1. CaCuTeF in P4/nmm, -0.75% biaxial strain in the (001) plane: HSE06 a-axis lattice constant 4.054 angstrom, lattice parameter c 9.249 angstrom, mass per unit volume 5.467 g/cm³, average distance from each atom to its closest neighbor 2.523 angstrom, minimum first-shell distance around Te 2.661 angstrom, maximum first-shell bond length around tellurium 2.661 angstrom